Calculated properties

Calculations on orthorhombic LaThTaO₆ [Cmc2₁] with r²SCAN yield a formation energy of -3.73 eV/atom. Calculations on hexagonal CsCdSb [P-6m2] with HSEsol yield a magnetic moment of 0.00 μB/atom. With r²SCAN, we obtain for CdAu2F8 [I4/m] a calculated band gap of 1.93 eV. With r²SCAN, we obtain for rocksalt CoO [Fm-3m] a density of 6.58 g/cm³ and a cohesive energy of 4.86 eV/atom. Measurements on CoO (Fm-3m) find a density of 6.5 g/cm³ (298 K) and a cohesive energy of 911.8 kJ/mol, or 4.725 eV per atom (298 K). Calculations on TlSnF3 [Pc] with r2SCAN+rVV10 yield a bulk modulus of 22 GPa. Calculations on orthorhombic NaCuMn₂S₃ [Fmmm] with GGA-PBE yield a density of 3.44 g/cm³, an energy above competing phases of -1 meV/atom and a cohesive energy of 3.76 eV/atom. Calculations on cubic antiperovskite Ba₃SbN [Pm-3m] with r2SCAN+rVV10 yield a magnetic moment of 0.00 μB/atom. With r2SCANh, we obtain for tetragonal LiLuMo₂O₈ [I-4m2] a magnetic moment of 0.00 μB/atom. Calculations on tetragonal Ca₂BeN₂ [I4/mmm] with r2SCAN+rVV10 yield a magnetic moment of 0.00 μB/atom. With r²SCAN, we obtain for orthorhombic CoSiP [Pmn2₁] (NM calculation) a density of 5.07 g/cm³, a cohesive energy of 4.57 eV/atom and a states at Fermi level of 0.34 per eV per atom. With r²SCAN, we obtain for TiCoSi [Pnma] a shear modulus of 106 GPa and a Young's modulus of 267 GPa. Calculations on tetragonal CaGa₂Se₄ [I-4] with rev-vdW-DF2 yield a magnetic moment of 0.00 μB/atom.